DFT results

H interstitial in amorphous In-Ge-O (In:Ge = 5:1); r2SCAN meta-GGA (remark: a learned potential made the glass; probably too shallow; leaves out levels buried in the valence band); std. dev. over sites of the occupied H KS level, charge -1: 0.16 eV